Calculations on Ba6 N6 O1 Os2 (#148) with r2SCAN yield a magnetic moment of 0.1 μB per atom.